Relaxed structures from a DFT study of P on Pt's site at the 1/2⟨110⟩ 60° dislocation in Pt (Fm-3m)

They can include metastable forms and reference structures, such as a clean host or a free molecule. Learned potentials proposed many of the starting structures, and made any amorphous part.

The defect in the dipole's cell (PPt629), relaxed in PBEsol with the first 423 atoms held:
630
Lattice="42.2779 0 -0.6929 1.1936 27.1104 0.6847 0 0 8.3149" pbc="T T T"
Pt 19.886 1.14 -0.294
Pt 40.86 10.074 -0.264
Pt 42.398 12.442 -0.335
Pt 14.929 1.365 -0.198
Pt 28.166 5.28 -0.194
Pt 23.306 5.441 -0.23
Pt 25.012 7.633 -0.173
Pt 39.349 7.726 -0.17
Pt 36.134 9.88 -0.16
Pt 41.211 3.319 -0.053
Pt 37.839 5.403 -0.083
Pt 29.799 7.508 -0.136
Pt 34.577 7.553 -0.115
Pt 31.403 9.778 -0.118
Pt 26.667 9.852 -0.117
Pt 23.578 12.271 -0.046
Pt 20.491 14.74 0.061
Pt 22.11 16.962 0.119
Pt 6.497 8.136 0.16
Pt 19.104 19.406 0.208
Pt 20.867 21.591 0.25
Pt 3.283 10.302 0.276
Pt 1.832 7.935 0.397
Pt 19.376 26.111 0.375
Pt 3.902 3.552 0.641
Pt 0.425 5.613 0.55
Pt 2.385 1.282 0.67
Pt 5.384 5.79 0.67
Pt 7.409 1.505 0.841
Pt 22.359 1.022 1.047
Pt 17.409 1.259 1.143
Pt 24.053 3.176 1.091
Pt 40.049 12.33 1.115
Pt 41.607 14.702 1.062
Pt 12.444 1.446 1.191
Pt 19.124 3.394 1.151
Pt 9.064 3.68 1.159
Pt 25.738 5.352 1.16
Pt 20.866 5.542 1.173
Pt 15.929 5.752 1.247
Pt 27.405 7.556 1.227
Pt 22.625 7.728 1.214
Pt 41.734 7.829 1.162
Pt 38.498 9.97 1.181
Pt 14.135 3.605 1.255
Pt 35.419 5.313 1.308
Pt 40.266 5.507 1.277
Pt 10.762 5.854 1.346
Pt 32.19 7.507 1.269
Pt 36.963 7.631 1.253
Pt 17.899 7.949 1.26
Pt 13.284 8.148 1.343
Pt 29.034 9.793 1.27
Pt 33.769 9.811 1.255
Pt 24.306 9.941 1.27
Pt 19.616 10.17 1.302
Pt 25.925 12.167 1.324
Pt 42.171 1.156 1.377
Pt 38.747 3.204 1.353
Pt 8.763 8.133 1.436
Pt 14.958 10.408 1.369
Pt 21.236 12.392 1.36
Pt 16.558 12.638 1.411
Pt 22.828 14.614 1.423
Pt 2.049 26.11 1.411
Pt 7.009 26.345 1.436
Pt 10.299 10.499 1.458
Pt 11.866 12.784 1.473
Pt 18.149 14.861 1.467
Pt 13.451 15.044 1.499
Pt 8.742 15.061 1.545
Pt 19.773 17.083 1.526
Pt 15.062 17.283 1.539
Pt 10.327 17.362 1.539
Pt 7.154 19.589 1.536
Pt 3.893 21.74 1.505
Pt 8.726 21.892 1.52
Pt 5.439 24.047 1.453
Pt 5.625 10.413 1.583
Pt 7.17 12.741 1.56
Pt 4.032 14.919 1.631
Pt 5.595 17.263 1.58
Pt 21.477 19.298 1.577
Pt 2.381 19.417 1.591
Pt 16.719 19.502 1.596
Pt 11.931 19.631 1.558
Pt 13.566 21.857 1.617
Pt 10.327 24.161 1.561
Pt 4.186 8.041 1.68
Pt 0.937 10.184 1.742
Pt 2.468 12.557 1.679
Pt 0.869 17.07 1.684
Pt 18.426 21.693 1.653
Pt 20.14 23.853 1.695
Pt 15.229 24.049 1.711
Pt 21.849 25.993 1.715
Pt 11.971 26.372 1.709
Pt 16.908 26.219 1.792
Pt 2.878 5.714 1.933
Pt 1.406 3.435 2.005
Pt 4.893 1.414 2.082
Pt 6.46 3.672 2.175
Pt 42.398 12.442 2.437
Pt 19.886 1.14 2.478
Pt 9.943 1.492 2.474
Pt 21.594 3.28 2.498
Pt 23.306 5.441 2.541
Pt 40.859 10.074 2.507
Pt 14.929 1.365 2.573
Pt 16.637 3.508 2.587
Pt 28.166 5.28 2.577
Pt 18.411 5.65 2.59
Pt 8.079 5.824 2.644
Pt 29.799 7.508 2.636
Pt 25.012 7.633 2.599
Pt 39.349 7.726 2.602
Pt 20.252 7.835 2.617
Pt 36.134 9.88 2.612
Pt 41.211 3.319 2.719
Pt 11.615 3.668 2.662
Pt 37.839 5.403 2.688
Pt 13.394 5.828 2.683
Pt 34.577 7.553 2.657
Pt 15.576 8.061 2.684
Pt 31.403 9.778 2.654
Pt 26.667 9.852 2.654
Pt 21.955 10.049 2.667
Pt 17.285 10.295 2.717
Pt 23.578 12.271 2.726
Pt 11.017 8.177 2.773
Pt 12.629 10.482 2.798
Pt 18.898 12.518 2.77
Pt 14.214 12.732 2.826
Pt 20.491 14.74 2.833
Pt 2.986 23.939 2.84
Pt 4.534 26.236 2.789
Pt 6.497 8.136 2.932
Pt 7.97 10.47 2.898
Pt 9.519 12.784 2.899
Pt 15.803 14.967 2.87
Pt 11.096 15.078 2.904
Pt 22.11 16.962 2.891
Pt 17.423 17.193 2.923
Pt 7.96 17.331 2.938
Pt 12.695 17.344 2.923
Pt 4.767 19.512 2.939
Pt 9.541 19.634 2.925
Pt 6.312 21.83 2.886
Pt 11.142 21.902 2.95
Pt 7.883 24.131 2.87
Pt 9.486 26.403 2.935
Pt 3.283 10.302 3.048
Pt 4.817 12.664 3.001
Pt 6.387 15.004 2.968
Pt 3.231 17.173 3.01
Pt 19.104 19.406 2.98
Pt 14.325 19.58 2.967
Pt 20.867 21.591 3.021
Pt 15.994 21.783 3.035
Pt 12.779 24.121 3.044
Pt 1.679 14.814 3.077
Pt 17.681 23.958 3.103
Pt 19.376 26.111 3.147
Pt 1.832 7.935 3.169
Pt 14.443 26.308 3.173
Pt 0.425 5.613 3.322
Pt 2.385 1.282 3.441
Pt 3.902 3.552 3.412
Pt 5.385 5.79 3.442
Pt 7.409 1.505 3.613
Pt 22.359 1.022 3.818
Pt 41.607 14.702 3.833
Pt 17.409 1.259 3.915
Pt 24.053 3.176 3.863
Pt 19.124 3.394 3.923
Pt 9.064 3.68 3.931
Pt 25.738 5.352 3.931
Pt 20.866 5.543 3.944
Pt 41.734 7.829 3.933
Pt 40.049 12.33 3.886
Pt 12.444 1.446 3.963
Pt 14.135 3.605 4.027
Pt 40.266 5.507 4.048
Pt 15.929 5.752 4.018
Pt 32.19 7.507 4.04
Pt 27.405 7.556 3.998
Pt 36.963 7.631 4.025
Pt 22.625 7.728 3.986
Pt 17.9 7.949 4.032
Pt 29.034 9.793 4.042
Pt 33.769 9.811 4.026
Pt 24.306 9.941 4.042
Pt 38.498 9.97 3.953
Pt 42.171 1.156 4.149
Pt 38.747 3.204 4.125
Pt 35.419 5.313 4.079
Pt 10.763 5.854 4.118
Pt 13.284 8.148 4.114
Pt 19.616 10.17 4.074
Pt 14.958 10.408 4.14
Pt 25.925 12.167 4.095
Pt 21.236 12.392 4.132
Pt 8.763 8.133 4.208
Pt 10.299 10.499 4.23
Pt 16.558 12.638 4.183
Pt 11.866 12.784 4.245
Pt 22.828 14.614 4.195
Pt 18.149 14.861 4.239
Pt 5.439 24.047 4.225
Pt 2.049 26.11 4.182
Pt 7.009 26.345 4.208
Pt 7.17 12.741 4.331
Pt 13.451 15.044 4.271
Pt 8.742 15.061 4.316
Pt 19.773 17.083 4.298
Pt 15.062 17.283 4.311
Pt 10.327 17.362 4.311
Pt 21.477 19.298 4.349
Pt 7.153 19.589 4.308
Pt 11.931 19.631 4.33
Pt 3.893 21.74 4.277
Pt 8.726 21.892 4.292
Pt 10.327 24.161 4.332
Pt 5.625 10.413 4.355
Pt 2.468 12.557 4.45
Pt 4.032 14.919 4.403
Pt 5.595 17.263 4.352
Pt 2.381 19.417 4.362
Pt 16.719 19.502 4.367
Pt 18.426 21.693 4.425
Pt 13.566 21.857 4.389
Pt 4.186 8.041 4.452
Pt 0.937 10.184 4.514
Pt 0.869 17.07 4.456
Pt 20.14 23.853 4.467
Pt 15.229 24.049 4.482
Pt 21.849 25.992 4.487
Pt 11.971 26.372 4.48
Pt 16.908 26.219 4.564
Pt 2.878 5.714 4.705
Pt 1.406 3.435 4.777
Pt 4.894 1.414 4.854
Pt 6.46 3.672 4.947
Pt 19.886 1.14 5.25
Pt 9.943 1.492 5.246
Pt 42.398 12.442 5.208
Pt 14.929 1.365 5.345
Pt 21.594 3.28 5.27
Pt 28.166 5.28 5.349
Pt 23.306 5.441 5.313
Pt 40.859 10.074 5.279
Pt 16.638 3.508 5.359
Pt 11.615 3.668 5.433
Pt 18.412 5.65 5.362
Pt 8.079 5.824 5.416
Pt 29.799 7.508 5.408
Pt 25.012 7.633 5.37
Pt 34.577 7.553 5.428
Pt 39.349 7.726 5.373
Pt 20.252 7.835 5.389
Pt 31.403 9.778 5.425
Pt 26.667 9.852 5.426
Pt 36.134 9.88 5.384
Pt 21.955 10.049 5.439
Pt 41.211 3.319 5.491
Pt 37.839 5.403 5.46
Pt 13.394 5.828 5.455
Pt 15.576 8.061 5.456
Pt 11.017 8.177 5.545
Pt 17.285 10.295 5.489
Pt 23.578 12.271 5.498
Pt 18.898 12.518 5.542
Pt 12.629 10.482 5.569
Pt 14.214 12.732 5.597
Pt 20.491 14.74 5.604
Pt 15.803 14.967 5.641
Pt 2.986 23.939 5.612
Pt 7.883 24.131 5.642
Pt 4.534 26.236 5.56
Pt 6.497 8.136 5.703
Pt 7.97 10.47 5.67
Pt 9.519 12.784 5.67
Pt 6.387 15.004 5.739
Pt 11.096 15.078 5.675
Pt 22.11 16.962 5.663
Pt 17.423 17.193 5.695
Pt 7.96 17.331 5.71
Pt 12.695 17.344 5.695
Pt 4.767 19.512 5.711
Pt 9.541 19.634 5.697
Pt 14.325 19.58 5.739
Pt 6.312 21.83 5.658
Pt 11.142 21.902 5.722
Pt 9.486 26.403 5.706
Pt 3.283 10.302 5.819
Pt 4.817 12.664 5.772
Pt 1.679 14.814 5.848
Pt 3.231 17.173 5.782
Pt 19.104 19.406 5.751
Pt 20.867 21.591 5.793
Pt 15.994 21.783 5.807
Pt 12.779 24.121 5.815
Pt 1.832 7.935 5.94
Pt 17.68 23.958 5.875
Pt 19.376 26.111 5.919
Pt 14.443 26.308 5.944
Pt 0.425 5.613 6.093
Pt 2.385 1.282 6.213
Pt 3.902 3.552 6.184
Pt 5.385 5.79 6.213
Pt 7.409 1.505 6.384
Pt 22.359 1.022 6.59
Pt 24.053 3.176 6.634
Pt 41.607 14.702 6.605
Pt 17.409 1.259 6.687
Pt 12.444 1.446 6.735
Pt 19.124 3.394 6.695
Pt 9.064 3.68 6.702
Pt 25.738 5.352 6.703
Pt 20.866 5.543 6.716
Pt 41.734 7.829 6.705
Pt 38.498 9.97 6.725
Pt 40.049 12.33 6.658
Pt 14.135 3.605 6.798
Pt 40.266 5.507 6.82
Pt 15.929 5.752 6.79
Pt 32.19 7.507 6.812
Pt 27.405 7.556 6.77
Pt 36.963 7.631 6.797
Pt 22.625 7.728 6.758
Pt 17.9 7.949 6.803
Pt 29.034 9.793 6.814
Pt 33.769 9.811 6.798
Pt 24.306 9.941 6.814
Pt 19.616 10.17 6.846
Pt 42.171 1.156 6.921
Pt 38.747 3.204 6.897
Pt 35.419 5.313 6.851
Pt 10.762 5.854 6.889
Pt 13.284 8.148 6.886
Pt 14.958 10.408 6.912
Pt 25.925 12.167 6.867
Pt 21.236 12.392 6.904
Pt 8.763 8.133 6.98
Pt 10.299 10.499 7.002
Pt 16.558 12.638 6.954
Pt 11.866 12.784 7.017
Pt 22.828 14.614 6.966
Pt 18.149 14.861 7.011
Pt 13.451 15.044 7.042
Pt 3.893 21.74 7.048
Pt 5.439 24.047 6.996
Pt 2.049 26.11 6.954
Pt 7.009 26.345 6.979
Pt 5.625 10.413 7.126
Pt 7.17 12.741 7.103
Pt 8.742 15.061 7.088
Pt 19.773 17.083 7.07
Pt 5.595 17.263 7.123
Pt 15.062 17.283 7.083
Pt 10.327 17.362 7.083
Pt 21.477 19.298 7.12
Pt 2.381 19.417 7.134
Pt 16.719 19.502 7.139
Pt 7.153 19.589 7.08
Pt 11.931 19.631 7.101
Pt 8.726 21.892 7.063
Pt 10.327 24.161 7.104
Pt 4.186 8.041 7.224
Pt 2.468 12.557 7.222
Pt 4.032 14.919 7.174
Pt 0.869 17.07 7.227
Pt 18.426 21.693 7.196
Pt 13.566 21.857 7.16
Pt 20.14 23.853 7.239
Pt 0.937 10.184 7.286
Pt 15.229 24.049 7.254
Pt 21.849 25.992 7.259
Pt 16.908 26.219 7.336
Pt 11.971 26.372 7.252
Pt 1.406 3.435 7.549
Pt 2.878 5.714 7.477
Pt 4.893 1.414 7.625
Pt 6.46 3.672 7.718
Pt 9.943 1.492 8.018
Pt 21.594 3.28 8.042
Pt 16.637 3.508 8.131
Pt 18.411 5.65 8.134
Pt 11.615 3.668 8.205
Pt 8.079 5.824 8.187
Pt 13.393 5.828 8.227
Pt 20.252 7.835 8.16
Pt 15.576 8.061 8.227
Pt 21.955 10.049 8.211
Pt 11.017 8.177 8.317
Pt 17.285 10.295 8.261
Pt 12.629 10.482 8.341
Pt 18.898 12.518 8.314
Pt 4.533 26.236 8.332
Pt 7.97 10.47 8.442
Pt 14.214 12.732 8.369
Pt 9.519 12.784 8.442
Pt 15.803 14.967 8.413
Pt 11.096 15.078 8.447
Pt 6.312 21.83 8.429
Pt 2.986 23.939 8.384
Pt 7.883 24.131 8.414
Pt 4.817 12.664 8.544
Pt 6.387 15.004 8.511
Pt 17.423 17.193 8.467
Pt 7.96 17.331 8.482
Pt 12.695 17.344 8.467
Pt 4.767 19.512 8.483
Pt 9.541 19.634 8.468
Pt 14.325 19.58 8.511
Pt 11.142 21.902 8.493
Pt 9.485 26.403 8.478
Pt 1.679 14.814 8.62
Pt 3.231 17.173 8.554
Pt 15.994 21.783 8.578
Pt 17.68 23.958 8.647
Pt 12.779 24.121 8.587
Pt 14.443 26.308 8.716
Pt 24.832 0.917 -0.365
Pt 26.51 3.082 -0.267
Pt 29.788 0.72 -0.174
Pt 37.699 12.229 -0.216
Pt 34.562 14.416 -0.152
Pt 31.404 2.964 -0.092
Pt 33.002 5.25 -0.088
Pt 28.276 12.088 -0.079
Pt 32.989 12.083 -0.126
Pt 29.86 14.342 -0.06
Pt 31.438 16.648 -0.061
Pt 34.711 0.807 0.011
Pt 39.693 1.041 0.007
Pt 36.285 3.102 -0.029
Pt 25.168 14.497 0.008
Pt 26.767 16.73 0.044
Pt 28.432 18.993 0.07
Pt 30.67 21.276 0.137
Pt 23.819 19.181 0.157
Pt 25.747 21.384 0.17
Pt 27.578 23.534 0.174
Pt 22.608 23.744 0.268
Pt 29.3 25.681 0.3
Pt 24.328 25.88 0.274
Pt 32.891 23.066 0.567
Pt 34.332 25.587 0.693
Pt 39.36 25.882 0.744
Pt 37.861 23.61 0.812
Pt 42.805 23.826 0.776
Pt 36.409 21.351 0.922
Pt 41.321 21.532 0.86
Pt 39.896 19.209 1.008
Pt 27.303 0.819 1.064
Pt 38.436 16.858 1.121
Pt 28.961 3.002 1.199
Pt 35.345 12.146 1.216
Pt 36.914 14.494 1.17
Pt 33.754 16.712 1.233
Pt 35.192 19.037 1.198
Pt 32.243 0.705 1.336
Pt 33.837 3.012 1.342
Pt 30.588 5.233 1.258
Pt 30.633 12.058 1.286
Pt 32.214 14.364 1.278
Pt 37.209 0.93 1.402
Pt 27.511 14.402 1.361
Pt 29.095 16.645 1.379
Pt 30.695 18.932 1.395
Pt 24.44 16.838 1.471
Pt 26.139 19.078 1.501
Pt 28.239 21.313 1.538
Pt 23.303 21.487 1.601
Pt 30.126 23.456 1.617
Pt 25.09 23.633 1.603
Pt 26.809 25.774 1.629
Pt 31.855 25.527 1.871
Pt 36.868 25.769 2.132
Pt 41.847 25.994 2.117
Pt 35.367 23.507 2.181
Pt 40.346 23.722 2.179
Pt 42.275 19.311 2.328
Pt 38.909 21.434 2.282
Pt 24.83 0.92 2.407
Pt 40.788 16.959 2.438
Pt 34.001 21.253 2.375
Pt 26.509 3.085 2.503
Pt 39.26 14.593 2.502
Pt 37.53 19.119 2.479
Pt 29.779 0.742 2.581
Pt 32.989 12.078 2.639
Pt 37.698 12.229 2.555
Pt 34.564 14.393 2.61
Pt 36.093 16.744 2.568
Pt 31.404 2.971 2.675
Pt 36.288 3.104 2.742
Pt 33.003 5.251 2.683
Pt 28.275 12.088 2.691
Pt 29.858 14.342 2.709
Pt 31.423 16.614 2.711
Pt 32.91 18.927 2.674
Pt 34.722 0.816 2.78
Pt 39.695 1.042 2.78
Pt 25.168 14.496 2.779
Pt 26.763 16.727 2.815
Pt 28.422 18.989 2.843
Pt 23.823 19.184 2.929
Pt 31.152 21.287 2.874
Pt 1.471 21.636 2.914
Pt 25.772 21.388 2.951
Pt 27.593 23.54 2.955
Pt 22.61 23.744 3.041
Pt 24.328 25.881 3.046
Pt 29.32 25.682 3.056
Pt 32.804 23.401 3.369
Pt 42.81 23.828 3.547
Pt 34.36 25.646 3.481
Pt 39.369 25.884 3.516
Pt 41.33 21.53 3.636
Pt 37.878 23.617 3.58
Pt 36.46 21.348 3.708
Pt 27.302 0.828 3.832
Pt 39.897 19.204 3.779
Pt 36.912 14.481 3.942
Pt 38.436 16.851 3.889
Pt 28.961 3.008 3.973
Pt 30.589 5.235 4.03
Pt 35.346 12.128 3.989
Pt 33.767 16.617 4.013
Pt 35.193 19.018 3.961
Pt 32.251 0.735 4.111
Pt 33.84 3.018 4.114
Pt 30.63 12.054 4.057
Pt 32.208 14.33 4.051
Pt 27.51 14.399 4.132
Pt 37.211 0.929 4.174
Pt 29.087 16.648 4.153
Pt 24.438 16.837 4.242
Pt 30.68 18.96 4.154
Pt 26.142 19.078 4.274
Pt 28.382 21.321 4.278
Pt 23.314 21.488 4.373
Pt 30.17 23.464 4.351
Pt 25.095 23.638 4.373
Pt 26.813 25.782 4.397
Pt 31.826 25.625 4.649
Pt 36.876 25.768 4.905
Pt 41.848 25.992 4.89
Pt 38.902 21.432 5.047
Pt 35.369 23.493 4.96
Pt 40.345 23.72 4.953
Pt 42.273 19.31 5.103
Pt 24.831 0.919 5.179
Pt 40.787 16.959 5.211
Pt 26.51 3.084 5.277
Pt 37.699 12.226 5.327
Pt 39.259 14.592 5.275
Pt 36.094 16.727 5.337
Pt 37.531 19.103 5.251
Pt 33.996 21.215 5.327
Pt 29.781 0.746 5.36
Pt 32.989 12.07 5.417
Pt 34.564 14.378 5.386
Pt 32.922 18.841 5.447
Pt 31.405 2.974 5.451
Pt 36.287 3.103 5.515
Pt 33.002 5.252 5.456
Pt 28.274 12.086 5.464
Pt 29.856 14.337 5.481
Pt 31.415 16.597 5.48
Pt 34.722 0.814 5.551
Pt 39.694 1.041 5.551
Pt 25.167 14.495 5.551
Pt 26.763 16.726 5.587
Pt 28.428 18.987 5.608
Pt 30.996 21.272 5.644
Pt 23.822 19.183 5.697
Pt 25.78 21.389 5.705
Pt 1.47 21.635 5.686
Pt 27.6 23.541 5.702
Pt 22.61 23.744 5.811
Pt 29.307 25.696 5.82
Pt 24.327 25.882 5.818
Pt 32.725 23.477 6.115
Pt 42.805 23.825 6.32
Pt 34.366 25.636 6.256
Pt 39.362 25.88 6.288
Pt 41.317 21.53 6.409
Pt 37.852 23.61 6.352
Pt 36.455 21.325 6.492
Pt 27.306 0.821 6.608
Pt 39.892 19.209 6.553
Pt 28.964 3.001 6.749
Pt 36.912 14.485 6.718
Pt 38.434 16.853 6.662
Pt 35.211 19.005 6.738
Pt 30.588 5.234 6.803
Pt 30.632 12.055 6.83
Pt 35.345 12.139 6.765
Pt 32.209 14.345 6.828
Pt 33.76 16.651 6.814
Pt 32.254 0.721 6.885
Pt 37.203 0.924 6.946
Pt 33.839 3.014 6.887
Pt 27.511 14.398 6.904
Pt 29.09 16.637 6.928
Pt 30.691 18.913 6.937
Pt 24.44 16.838 7.014
Pt 26.138 19.073 7.044
Pt 28.226 21.303 7.036
Pt 23.304 21.485 7.141
Pt 30.079 23.503 7.135
Pt 25.09 23.634 7.141
Pt 26.812 25.775 7.168
P 32.729 21.384 7.298
Pt 31.827 25.605 7.466
Pt 35.358 23.432 7.728
Pt 40.333 23.718 7.722
Pt 36.859 25.763 7.68
Pt 41.844 25.991 7.661
Pt 38.875 21.436 7.828
Pt 42.273 19.311 7.872
Pt 39.26 14.595 8.045
Pt 40.787 16.96 7.982
Pt 37.525 19.119 8.031
Pt 36.096 16.76 8.116
Pt 32.977 19.272 8.183
Pt 1.468 21.635 8.457
